First-principles data

Ir2 La2 Ni1 (Immm), +4.5% biaxial strain in the (001) plane, other dimensions held; r²SCAN+rVV10; DOS within ~0.2 eV of EF: 0.509 states/eV per atom; E_strained − E_unstrained: 69.08 meV atom⁻¹; average in-plane normal stress (+ tensile, − compressive): 10.45 GPa
C4 Si1 Ti2 W1 (P3m1); r2SCAN; atomic volume: 12 A^3/atom